Simulation summary

Task: estimate the RPBE//r²SCAN+rVV10 result for the reaction O-H* + SiMe3Cl → O-SiMe2Cl* + CH4 (first ligand exchange) on SiO₂(101) surface (α-cristobalite) bearing 4.9 OH/nm² as single silanols (in-plane supercell area 1.63 nm²) (remark: not checked against measurements; other bonds change too).
Answer: net reaction energy including product desorption, from separated reactants to separated products -1.08 eV, E(adsorbed products) − E(separated reactants), before desorption -1.03 eV and E_des of the gaseous product -0.04 eV

Task: estimate the one-shot HSE06 on r²SCAN+rVV10 orbitals and geometries result for an M-phase (P21/c) ZrO₂ (001) film with 8 layers of metal ions and vacuum on both sides (relaxed in-plane lattice parameters, as-cut surface areas, clean surfaces) (remark: not checked against measurements; the k-mesh can miss a band edge).
Answer: electron affinity E_vac − EC (bulk EC, avg. of both faces) 3.24 eV

Q: What does a collision-limit estimate on ωB97M-V//PBE0-D3(BJ) give for the gas-phase reaction SnMe3Et → SnMe2Et + Me (remark: not checked against measurements)?
A: The common logarithm of an upper bound on the high-pressure-limit rate constant in s⁻¹ at 200 °C is -14.1, the common logarithm of an upper bound on the high-pressure-limit rate constant in s⁻¹ at 300 °C is -8.5 and the common logarithm of an upper bound on the high-pressure-limit rate constant in s⁻¹ at 400 °C is -4.5.

Task: estimate the rev-vdW-DF2 result for an adsorbed SiH₃ layer on Si-terminated h-MoSi₂(101̄1) (slab cell with a surface area of 1.07 nm²).
Answer: surface work function at 0.9 adsorbates/nm² 4.86 eV, average Bader charge per adsorbate at a coverage of 0.9 nm⁻² -0.15 e, surface work function at 2.8 adsorbates/nm² 4.50 eV, average Bader charge per adsorbate at a coverage of 2.8 nm⁻² -0.17 e, surface work function at 3.7 adsorbates/nm² 4.55 eV and average Bader charge per adsorbate at a coverage of 3.7 nm⁻² -0.04 e

Task: estimate the rev-vdW-DF2 result for the surface dissociation step B2(ad) → 2 B(ad) on iridium(111).
Answer: breaking B–B bond length in the transition state 2.17 Å, ν_imag of the transition state (magnitude, slab frozen) 323 cm⁻¹, transition-state net Bader charge of the adsorbate 0.79 e and zero-point energy correction to the forward activation energy -0.03 eV

Task: estimate the a mean-field microkinetic model on RPBE//rev-vdW-DF2 (worse than guessing on published processes) result for thermally driven ALD of CoSi₂ on (111)-oriented, Si-terminated CoSi₂ with the pulse sequence Co(MeNC(Me)NMe)2 → SiH₃CH₃ (doses: 10 Pa for 2 s then 100 Pa for 10 s, with 5 s purges, Me-amd: N,N'-dimethylacetamidinate) (remark: this model missed its lab check; growth from the precursor alone may be false; the precursor already loosens a ligand as it lands; the model has no sink for the precursor's carbon, so any that stays limits growth; no growth of CoSi2, with solid C favoured; that may be false, as this functional puts deposition too far uphill; not yet steady).
Answer: net Co gain per ALD cycle at a substrate temperature of 300 °C 0.012 atoms/nm² and net Si gain per ALD cycle at a substrate temperature of 300 °C 0.012 atoms/nm²

Task: estimate the r²SCAN+rVV10 result for tetrakis(dimethylamido)hafnium adsorbed on a full inhibitor layer of benzotriazole (bound by benzotriazole + NH2* → C6H4N3* + NH3; 3.4 per nm²), less one molecule per cell, on amorphous Si3N4 with 4.3 NH2 and 4.3 NH per nm² (1.16 nm² cell) (remark: not checked against measurements; one patch of a glass that a learned potential made; the slab has a lower form).
Answer: molecular adsorption energy, E(surface + molecule) − E(surface) − E(molecule) -1.05 eV

Q: What does DFT-r2SCAN give for an extra Na atom in organosilicate glass (SiCOH) with CH2 as a quarter of its bridges (charge +1, Fermi level at mid-gap, mean over cells' lowest sites) (remark: not checked against measurements; the glass is a bond-switching model)?
A: The dissolution energy relative to bulk Na is -1.15 eV and the insertion energy relative to an isolated Na atom is -2.23 eV.

Task: estimate the LAK on r²SCAN geometries result for an O atom (bonded to 1 Ga and 3 Zn at 1.94 to 2.05 Å) in amorphous GaZnO_x (Ga/Zn = 1/1) (pristine structure from quench run 1) (remark: such values missed their lab check; a learned potential made the glass; the sign means little, as η is near 1).
Answer: ¹⁷O C_Q -1.87 MHz

Task: estimate the DFT-HSE06 result for diffusion of the pair of substitutional Cr and a vacancy on Al sites along the (01-12) twin boundary in corundum Al2O3 (in the -3 charge state) (remark: not checked against measurements; no finite-size charge correction).
Answer: diffusion barrier along [21̄1̄0] 1.64 eV, diffusion barrier along [011̄1̄] 2.28 eV and lowest-direction migration energy relative to bulk -1.34 eV

Task: estimate the HSE06+rVV10 on r²SCAN+rVV10 geometries result for single Al atom on freestanding pristine monolayer 1H-WSe₂ (adsorption site, 81-atom periodic sheet) (remark: the spin state depends on the k-mesh).
Answer: highest occupied eigenvalue aligned to the electrostatic vacuum potential on the atom's side -3.63 eV and ε_LUMO relative to E_vac on the atom's side -3.36 eV

Q: What does r²SCAN-D4//ωB97X-D3(BJ) give for the reactant complex of the gas-phase abstraction Cu(acac)2 + CH3 → Cu(CH3C(O)CHC(CH2)O)(acac) + CH4 (triplet; acac: acetylacetonate) (remark: not checked against measurements)?
A: The H − H(separated reactants) at 298 K is -22.9 kJ mol⁻¹.

Task: estimate the DFT-r2SCAN result for Mo-doped SnO₂ (P42/mnm, 6.25% of Sn sites substituted, 1.7×10²¹ cm⁻³) (periodically repeated neutral dopants, lattice constants fixed at the undoped r2SCAN values, no SOC) (remark: not checked against measurements; dopant states pin the Fermi level, so the carrier count is an estimate).
Answer: mean energy of the lowest majority-spin Mo d level in the conduction band (above the valence band edge) 2.17 eV, bottom of the lowest majority-spin Mo d level in the conduction band (above the valence band edge) 2.13 eV, top of the lowest majority-spin Mo d level in the conduction band (above the valence band edge) 2.21 eV, occupation of the lowest majority-spin Mo d state in the CB 98 % and share on Mo of the lowest majority-spin Mo d level in the conduction band 71 %

Q: What does DFT-PBEsol give for a single Cu adatom on one layer of pseudomorphic Ni on Cu(111) (remark: the added element's arrangement is assumed)?
A: The closest Ni separation at the diffusion saddle point (lowest-barrier hop) is 2.27 Å, the hTS of the easiest hop (zero at the clean surface's outermost atom) is 1.74 Å, the Bader charge at the saddle point of the lowest-barrier hop is 0.10 e and the magnitude of the adatom's Hirshfeld magnetic moment (spin only) at the easiest hop's transition state is 0.03 μ_B.

Q: What does r²SCAN+rVV10 give for 1T-ZrS₂ monolayer, free-standing, with one top-side S point vacancy and one Sb atom (binding site reached from above, in-plane periodic sheet, 47 atoms per cell excluding the adatom)?
A: The highest occupied eigenvalue aligned to the electrostatic vacuum potential on the atom's side is -5.85 eV and the ε_LUMO relative to E_vac on the atom's side is -5.43 eV.

Q: What does DD-PBE0 on HSE06 geometries give for Sn on Ga's site next to interstitial O in InGaZnO4 (P2/m) (Ga and Zn ordered in rows, charge 0, spin 1/2, about C1 symmetry, nucleus: O with 2 Zn at 1.98 Å, 1 O at 2.14 Å, 1 Ga at 2.21 Å and 1 Sn at 2.21 Å, part of the defect, 2.14 Å from the atom with the most spin) (remark: this charge is never the stable one)?
A: The a_iso(¹⁷O) is -65.6 MHz, the axial component of the ¹⁷O hyperfine tensor, (A∥ − A_iso)/2 is -63.4 MHz, the ¹⁷O quadrupolar coupling constant CQ is -5.78 MHz and the Voronoi spin population of the atom is 0.388 electrons.

Task: estimate the ωB97X-D3(BJ) result for gaseous MoCpCl2⁺ (triplet, cation of: dichloro(cyclopentadienyl)molybdenum).
Answer: Hirshfeld atomic charge of Mo 0.71 e, Hirshfeld charge on the Cp ligand 0.45 e, Hirshfeld partial charge on each chlorine atom -0.08 e, Hirshfeld spin population on the Mo atom 1.69, total Hirshfeld spin population of the C5H5 fragment 0.09 and Hirshfeld spin on each Cl 0.11

Task: estimate the HSE06 + Boltzmann transport with a constant mean free path result for B2 YRh (Pm-3m) (r2SCAN structure) (remark: the same calculation in r2SCAN missed its lab check; the mean Hall coefficient's sign depends on the scattering that is assumed).
Answer: apparent carrier concentration from the magnitude of the mean Hall coefficient at 295 K 63.5 ×10²² cm⁻³ and Hall mobility per nm of mean free path at 295 K 0.0661 cm2/V·s

Task: estimate the r²SCAN+rVV10//rev-vdW-DF2 result for C₂H₄ adsorbed on IrSi(011) with Si termination (axes b < a < c) (slab cell with a surface area of 1.57 nm²) (remark: not checked against measurements; at best metastable in rev-vdW-DF2; a forced packing, past saturation).
Answer: integral adsorption energy per adsorbate at 7.0 nm⁻² (negative if bound) -0.92 eV

Q: What does PW6B95-D3(BJ)//ωB97X-D3(BJ) give for TaBr₅ + HCOOH → Ta(HCOO)Br₄ + HBr (gas-phase protonolysis) (remark: the same calculation in ωB97M-V missed its lab check on transition metals' reaction enthalpies)?
A: The 298 K reaction enthalpy is -16.4 kJ mol⁻¹.

Task: estimate the DFT (LDA) result for Sr-doped tetragonal (P42/nmc) Hf₀.₅Zr₀.₅O₂ with Sr on 6.25% of cation sites and compensating vacancies on 3.12% of O sites (epitaxial constraint: polar phase (001), biaxial strain 0%, orientation of lowest energy for this phase, 1 SQS, Hf₁₅Zr₁₅Sr₂O₆₂) (remark: not checked against measurements; the tetragonal cell is distorted, and is tetragonal only on average).
Answer: mean optical dielectric constant 5.21

Task: estimate the DFT-r2SCAN result for an O vacancy in a stack of amorphous Al2O3 between Ru(0001) electrodes (3.6 Å from the electrode's outer plane at interface 2, in the amorphous Al2O3, at a site bonded to 3 Al, 10.5×10¹³ per cm²) (remark: one site in one model; not checked against measurements).
Answer: formation energy with the electron reservoir at the electrode Fermi level and O₂ molecules as the atomic reservoir 6.61 eV, energy cost of moving oxygen from this site to an interstitial site deep in the electrode (negative when favourable) 7.54 eV and relocation energy of oxygen from this site to the nearest interface (negative if favorable) 3.45 eV

Task: estimate the rev-vdW-DF2 result for CHNH(ads) → HCN(ads) + H(ads) on Al-terminated Al₃Ta(110) (remark: this method missed its lab check).
Answer: forward barrier Ea,fwd, referenced to the adsorbed reactant 1.47 eV

Task: estimate the r²SCAN-D4/SMD//B3LYP-D4 result for the aqueous oxidation of the Si-Si bond of Si(SiH3)(OH)2-SiH3 (a cluster model of silicon) by peracetic acid with HF (3 further explicit waters, etchant at 1 mol/L, its parts already together, an alternative to the lowest path found, multistep oxidation) (remark: this method missed its lab check).
Answer: activation free energy at 25 °C (largest rise from the reactants or any earlier minimum) 56.9 kJ mol⁻¹

Task: estimate the r²SCAN+rVV10 result for antipolar orthorhombic (Pbca) Hf0.5Zr0.5O2 with Ge on 6.25% of the cation sites (clamped to the polar phase's (111) plane at +3% biaxial strain, in its own lowest orientation, one quasi-random Hf15Zr15Ge2O64 cell) (remark: not checked against measurements).
Answer: ΔE relative to the m-phase film 70.0 meV per formula unit

Q: What does DFT-r2SCAN give for cleavage through a sheet of V on Al sites in the (111) plane of Al (Fm-3m) (3.63 V per nm² or 1 per 4 primitive cells of the plane, neutral cell, cut between atomic planes 2.30 Å apart) (remark: not checked against measurements)?
A: The ideal work of separation to form two relaxed surfaces is 2.09 J/m².

Task: estimate the r²SCAN+rVV10 result for 5-atom Pd nucleus on a W(110) substrate (lowest-energy non-flat-lying structure).
Answer: shortest Pd-Pd internuclear distance in the cluster 2.60 Å, d_min(W_surf) 2.50 Å, sum of the Bader charges of the cluster atoms -1.97 e, net Hirshfeld spin moment of the cluster 0.0 μ_B and E_adh, frozen free-cluster reference (positive = bound) 14.54 eV

Q: What does ωB97M-V//ωB97X-D3(BJ) give for the gas-phase dissociative electron attachment e⁻ + ZrCl3(SMe) → ZrCl2(SMe)⁻ (rearranged) + Cl (remark: not checked against measurements; a ground state's spin is unsure)?
A: The minimum energy thermochemically required for the reaction at 0 K is 3.65 eV.

Task: estimate the LAK on r²SCAN geometries result for a Ga atom (neighbours O at 1.81, 1.85, 1.88 and 1.94 Å; nearest metal Zn at 2.82 Å; 2.52 Å from the defect) at interstitial H (charge 0; as H on metal; nearest metals Zn at 1.8 Å, Zn at 1.8 Å, Ga at 2.5 Å, Zn at 2.9 Å and Zn at 3.0 Å) in amorphous multicomponent oxide with In, Ga and Zn cations in a mole ratio of 1:1:2 (remark: a learned potential made the glass; the structure isn't a minimum in HSE06; this form is never the stable one in HSE06).
Answer: site-projected s spin magnetisation (PAW sphere) -0.003 electrons, atomic p spin population (PAW sphere) -0.005 electrons and d-orbital spin population in the atom's PAW sphere -0.001 electrons

Task: estimate the PBEsol + transition-state theory with r²SCAN vibrations result for the point defect V_Cu in Al₂Cu (I4/mcm, tetragonal) (remark: the same calculation in r2SCAN missed its lab check on diffusion in compounds).
Answer: log10 of the basal-plane defect diffusion coefficient in cm²/s at 300 °C -13.6

Q: What does ωB97M-V without VV10//ωB97X-D3(BJ) give for gaseous GaMe(OSiMe3) (name: methyl(trimethylsiloxo)gallium)?
A: The electric dipole moment is 1.11 D.

Task: estimate the r²SCAN+rVV10 result for polar orthorhombic (Pca21) HfO2 with Al on 3.12% of the cation sites and Nb on 3.12% of the cation sites (stress-free, one quasi-random Hf30AlNbO64 cell, lowest unconstrained path found for polarization reversal in 32 formula units).
Answer: volume per cation site (TS) 33.08 Å^3 and calculated band-gap energy (at the transition state) 3.75 eV